* CsCl-type NiAl(110) with 7.5 C atoms per nm², deposited at random and annealed, mean of 2 samples, 93 Å² surface cell: r2SCAN meta-GGA mean Al-C bond length at the interface with the substrate, added-atom bonds only 2.08 Å, mean Ni-C bond length at the interface with the substrate, added-atom bonds only 2.01 Å